Within LDA, 2H-silicon carbide (P6_3mc) (initially wurtzite) (remark: doubtful: it includes the strain energy of another functional's geometry) is found to have an energy relative to the P3m1 structure of 4.62 meV/atom.

Within r2SCAN, wurtzite SiGe (remark: doubtful: it includes the strain energy of another functional's geometry) is found to have an energy relative to the P3m1 structure of 17.57 meV/atom.

Within PBE+D3(BJ), hexagonal zinc sulfide (P6_3/mmc) (remark: doubtful: it includes the strain energy of another functional's geometry) is found to have an energy relative to the P3m1 structure of 277.7 meV/atom.

tetragonal In2PAs (P-4m2) was studied in PBEsol, where its energy relative to the P3m1 structure equals -6.28 meV/atom.

Within revTPSS, 6H-germanium carbide (initialized in the P63mc phase) (remark: doubtful: it includes the strain energy of another functional's geometry) is found to have an energy relative to the P3m1 structure of -0.34 meV/atom.

Within PET-MAD-S 1.6+D3(BJ) (machine-learned potential), tetragonal CdZnS2 (P-4m2) is found to have an energy relative to the P3m1 structure of -18.74 meV/atom.

Within PET-MAD-S 1.6 (machine-learned potential), tetragonal InGaTe2 (P4/ncc) (remark: doubtful: it includes the strain energy of another functional's geometry) is found to have an energy relative to the P3m1 structure of 86.35 meV/atom.

orthorhombic TiTa (Cmmm) was studied in revPBE (remark: doubtful: it includes the strain energy of another functional's geometry), where its energy relative to the P3m1 structure equals -79.55 meV/atom.

Within PBE, rhombohedral CdZnSe2 (R3m) is found to have an energy relative to the P3m1 structure of -3.26 meV/atom.

Within PET-OMat-S (machine-learned potential), tetragonal NaSbTe2 (P4/mmm) is found to have an energy relative to the P3m1 structure of -14.08 meV/atom.

hexagonal SnGe (P6_3mc) was studied in MS2 (remark: doubtful: it includes the strain energy of another functional's geometry), where its energy relative to the P3m1 structure equals -38.88 meV/atom.

rhombohedral AgSn (R-3m) was studied in PBE (remark: doubtful: it includes the strain energy of another functional's geometry), where its energy relative to the P3m1 structure equals -39.09 meV/atom.

Within r2SCAN, orthorhombic Y3ScO6 (Cmc2_1) is found to have an energy relative to the P3m1 structure of -36.17 meV/atom.